Simulation summary

The band of the Hf-O stretch of OH bonded to Al and Hf (one mode per cell) at the reacting site after the step O-H* + AlEt3 → O-AlEt2* + C2H6 on hydroxylated m-HfO<sub>2</sub>(-111) surface (OH coverage: 2.3 nm⁻² terminal, 2.3 nm⁻² bridging) (1.3 nm² per periodic cell) was studied in DFT-PBEsol (remark: such values missed their lab check in r2SCAN+rVV10; the product may have lower forms), where its harm. freq. equals 420 1/cm.
The band of the Si-O stretch of OH bonded to Hf and Si (mixed with the torsion of OH bonded to Si; 2 modes per cell) at the reacting site before the step Hf-O-H* + SiH3(NiPr2) → Hf-O-SiH3* + HNiPr2 (earlier: HfCl4 binds at O-H and loses Cl as HCl, then H2O replaces the grafted group's Cl with OH, releasing HCl (three times)) on (101)-oriented alpha-cristobalite SiO<sub>2</sub> with 4.9 Q3 Si-OH surface sites per nm² (1.6 nm² per periodic cell) was studied in r2SCAN+rVV10 (remark: such values missed their lab check in r2SCAN+rVV10), where its lower end of the band's harmonic frequency range equals 839 1/cm, its maximum harmonic wavenumber among the band's modes equals 857 1/cm, its ω<sub>harm</sub> for an E-field along the surface normal equals 856 1/cm and its infrared absorption wavenumber (harmonic approx., in-plane field) equals 842 1/cm.